hexagonal Nb₅N₆ (P6₃/mcm); DFT-PBE (remark: doubtful); density of states within about 0.4 eV of the Fermi level 0.293 states/eV per atom